Simulation summary

SrBi2SnO6 (#146) by r²SCAN (remark: signs depend on the cell's orientation) → ionic Pockels tensor component r51^ion -11.5 pm/V, ionic Pockels tensor component r13^ion -11.5 pm/V, ionic Pockels tensor component r33^ion -10.7 pm/V, ionic Pockels tensor component r22^ion -8.39 pm/V, ionic Pockels tensor component r41^ion -5.93 pm/V, ionic Pockels tensor component r11^ion -4.76 pm/V
Ag2MgSnTe4 (I-42m) by r2SCAN+rVV10 → u_rms of Te along c at 298 K 0.140 Å, Te RMS displacement ⊥ c at 298 K 0.153 Å